First-principles data

Calculations on a Zn atom (neighbours O at 1.93, 2.00 and 2.04 Å; H at 1.69 Å; nearest metal Zn at 2.83 Å; 1.64 Å from the defect) at an O vacancy holding one H (charge +1; as H on metal; the missing O was bonded to 1 In, 1 Ga and 2 Zn; nearest metals Zn at 1.6 Å, In at 2.2 Å, Zn at 2.6 Å, Ga at 3.1 Å and In at 3.4 Å) in amorphous InGaZnO₄ cooled from the melt at 270 K/ps with r2SCAN (remark: such values missed their lab check; a learned potential made the glass; includes a lasting rearrangement of the glass; the sign means little, as η is near 1) yield a ⁶⁷Zn NQCC (C_Q) of 13.8 MHz and an EFG asymmetry parameter η of 0.95.